Simulation summary

| compound | space group | system | method | remark | result |
|---|---|---|---|---|---|
| amorphous Al₂O₃ on (2̄01) β-Ga₂O₃ | - | Al atom (bonded to 5 O at 1.76 to 2.04 Å; 3.2 Å from the defect's centre; 3.8 Å into the amorphous Al2O3 from the interface) at an O vacancy (charge +2; 1.9 Å into the amorphous Al2O3 from the interface) in a stack | r2SCAN ΔSCF on HSE06 geometries | atoms' shifts narrowly missed their lab check; one small model of the interface; the glass has partly ordered; the frozen core made Al's shifts 12% off in test molecules | Al 2p core-electron binding energy shift (ΔCEBE), zeroed at the interior average of the amorphous Al₂O₃ film without the defect 1.18 eV |
| amorphous Al₂O₃ capacitor with Mo(110) electrodes and 6.2 excess O atoms per nm² | - | Al atom (bonded to 5 O at 1.81 to 1.94 Å; bonded to the added O; 2.6 Å into the amorphous Al2O3 from the electrode's outer plane) at interstitial O (1.1 Å outside the electrode's outer plane) in a stack | PBEsol ΔSCF on r2SCAN geometries | atoms' shifts narrowly missed their lab check; one small model of the interface; the stack has a lower, rebuilt form; the shift's zero is unsure by a few tenths of an eV; the frozen core made Al's shifts 12% off in test molecules | shift in the aluminum 2p core-electron binding energy from its mean between 3 and 5.5 Å from the metal in defect-free amorphous Al₂O₃ -0.23 eV; initial-state part of the Al 2p XPS chemical shift, measured from the mean line position 3–5.5 Å away from the metal in amorphous Al₂O₃ with the defect absent 0.22 eV; total minus initial-state Al 2p binding-energy shift, both referenced to the average 3–5.5 Å from the metal in amorphous Al₂O₃ without the defect -0.45 eV |
| (110) In₀.₅Ga₀.₅As capped with Al₂O₃ | - | Al atom (bonded to 1 F at 1.74 Å and 4 O at 1.82 to 1.89 Å; bonded to the added F; 2.4 Å into the amorphous Al2O3 from the interface) at an As dangling bond (backed by two Ga and one In) with added F (charge 0; 0.3 Å into the amorphous Al2O3 from the interface) in a stack | r2SCAN ΔSCF on HSE06 geometries | atoms' shifts narrowly missed their lab check; one small model of the interface; the alloy is an ordered stand-in; the passivant doesn't stay bonded at the defect; the defect has rebonded away from its first site; the frozen core made Al's shifts 12% off in test molecules | XPS binding-energy shift of Al 2p from the same atom's defect-free value -0.47 eV |
| zinc-blende ZnS | F4̄3m | complex of zinc-site aluminum and zinc-site silver, charge 0, atom: Al with 4 S at 2.23 to 2.28 Å, part of the defect | PBEsol ΔSCF on r2SCAN geometries | such values missed their lab check, which had only other elements | Al 2p BE shift referenced to the aluminum-on-zinc defect with charge +1 -0.47 eV |